DFT results

When a Ga atom (bonded to 4 O; 3.08 Å from the defect) at interstitial H (charge -1; as H on metal; nearest metals Ga at 1.6 Å, Zn at 2.0 Å, Zn at 2.4 Å, Ga at 3.1 Å and Zn at 3.1 Å) in a-InGaZnO4 (cooling rate 3 K/ps) is calculated with r²SCAN (remark: such values missed their lab check; a learned potential made the glass; usually not the lowest form at this charge), the ⁷¹Ga quadrupole coupling C_Q (eQV_zz/h) is 18.4 MHz and the asymmetry parameter η of the electric field gradient tensor is 0.51.